Task: estimate the r2SCAN result for Hf$_2$InS$_4$ (space group R-3m, no. 166).
Answer: crystal density 5.67 g/cm3, crystal binding energy relative to isolated atoms 5.34 eV per atom and total density of states (TDOS) at E$_F$ 0.336 per eV per atom

Task: estimate the QSGW result for BeCdSe$_2$ (space group I-42d, no. 122).
Answer: lowest direct quasiparticle bandgap at the QSGW level 3.68 eV

Q: What does r2SCAN+rVV10 give for the (001) facet of K$_2$SeS$_4$ (space group C2, no. 5)?
A: The ionisation energy I at the semilocal level is 5.21 eV and the E$_{vac}$ − E$_{CBM}$ (semilocal DFT) is 3.41 eV.

Q: What does r2SCAN give for Y5Nb2O12 (space group C2/m)?
A: The atomic volume is 13.4 Å3/atom.

Task: estimate the the study of adsorption in the RPA (on RPBE's orbitals and structures) result for the (001) facet of Pd$_2$SrGe$_2$ (space group I4/mmm, no. 139) (sites: 2).
Answer: E(top) − E(best other site) for H in the RPA 0.19 eV and energy of on-top CO relative to the most favourable alternative site in the random-phase approximation 0.58 eV

Task: estimate the r2SCAN+rVV10 result for Zn2Ga4Se5S3 (space group P21).
Answer: theoretical bandgap 1.85 eV

Q: What does r2SCAN+U give for V$_3$MgO$_4$ (space group I4/mmm, no. 139)?
A: The modulus of rigidity (G) is 108 GPa and the Young's modulus (Y) is 270 GPa.

Task: estimate the r2SCAN result for VGaO$_4$ (space group P4$_2$/nmc, no. 137).
Answer: atomic volume 11.2 Å3/atom

Task: estimate the HSEsol result for Bi$_7$K$_{24}$BrCl$_{48}$ (space group P-1, no. 2).
Answer: theoretical bandgap 2.66 eV

Task: estimate the an optimally tuned hybrid with spin-orbit coupling result for Li4Cu2SbAsS8 (space group P-4).
Answer: theoretical bandgap 2.56 eV

Task: estimate the PET-OMat, by classical dynamics result for USrBa$_2$O$_6$ (space group Fm-3m, no. 225) (temperature: 2400).
Answer: average linear CTE (300–2400 K, MD with a universal MLIP) 15.6 ×10⁻⁶ K⁻¹

Task: estimate the r2SCAN result for Sn$_4$LiSe$_8$ (space group F-43m, no. 216).
Answer: bulk elastic modulus 40 GPa

Task: estimate the r2SCAN+rVV10 result for the (310) facet of Bi$_3$PbIn$_4$ (space group I4/mcm, no. 140).
Answer: E$_{vac}$ − E$_F$ 4.20 eV

Task: estimate the r2SCAN result for CrVTi$_2$Si$_8$ (space group P3$_2$21, no. 154).
Answer: atomic volume 13.0 Å3/atom

Task: estimate the r2SCAN+U result for ZnMo2O4 (space group Fd-3m).
Answer: particle elongation (Gibbs–Wulff construction) 1, flatness of the Wulff construction 1, surface energy weighted by Wulff facet area fractions 1.69 J/m², E$_f$ of a 5 nm nanoparticle -1.723 eV per atom and sphericity of the Wulff shape 0.97

Q: What does r2SCAN give for Ni$_4$TmP$_2$ (space group P4$_2$/mnm, no. 136)?
A: The modulus of rigidity (G) is 86 GPa and the Young's modulus (Y) is 224 GPa.

Q: What does r2SCAN give for anti-rutile Ti$_2$N?
A: The minimum plasma frequency over all directions is 3.14 eV, the largest principal value of the plasma frequency tensor is 5.19 eV, the plasma frequency ω$_p$ along a is 3.14 eV, the plasma frequency ω$_p$ along b is 3.14 eV, the plasma energy along the c direction is 5.19 eV and the r.m.s. velocity on the Fermi surface is 4.02 10⁵ m/s.

Q: What does r2SCAN give for HfY$_2$Sr$_2$CO$_2$N$_2$ (space group I4/mmm, no. 139)?
A: The crystal density is 6.62 g/cm3, the decomposition energy (negative if stable) is 113 meV per atom, the crystal binding energy relative to isolated atoms is 6.18 eV per atom and the total density of states (TDOS) at E$_F$ is 0.03 per eV per atom.

Q: What does r2SCAN give for Ta$_2$Sr$_3$O$_7$ (space group Cmcm, no. 63)?
A: The crystal density is 7.32 g/cm3, the decomposition energy (negative if stable) is 78 meV per atom, the crystal binding energy relative to isolated atoms is 6.53 eV per atom and the total density of states (TDOS) at E$_F$ is 0.20 per eV per atom.

Task: estimate the HSE06, as a correction to r2SCAN result for the (100) surface of CaTa2O6 (space group Pbcn) (against: InP).
Answer: ionization energy I from DFT-HSE06 4.81 eV and E$_{vac}$ − E$_C$ (HSE06) -1.22 eV

Q: What does r2SCAN give for cubic HgF$_2$?
A: The crystal density is 9.28 g/cm3, the decomposition energy (negative if stable) is -220 meV per atom and the crystal binding energy relative to isolated atoms is 2.35 eV per atom.
Experimentally, it has a cohesive energy of 2.25 eV per atom (heats of formation).

Q: What does r2SCAN give for OsHf$_{16}$Zn$_{15}$O$_{48}$ (space group R3, no. 146)?
A: The crystal density is 8.61 g/cm3, the decomposition energy (negative if stable) is 98 meV per atom and the crystal binding energy relative to isolated atoms is 6.17 eV per atom.

Task: estimate the G₀W₀@r2SCAN result for MoO$_2$Cl$_2$ (space group Cmc2$_1$, no. 36).
Answer: theoretical E$_g$^G₀W₀ 4.10 eV

Q: What does r2SCAN+rVV10 give for a (20-1)-oriented surface of Pr4PdO7 (space group C2/m) (remark: the crystal distorts in a learned potential; 4f levels left out)?
A: The E$_{vac}$ − E$_{CBM}$ (semilocal DFT) is 3.92 eV and the ionisation energy I at the semilocal level is 4.72 eV.